Calculated properties

Calculations on Hf2VN3 (P-3m1, #164) with r²SCAN yield a modulus of rigidity of 175 GPa and a Young's modulus of 424 GPa.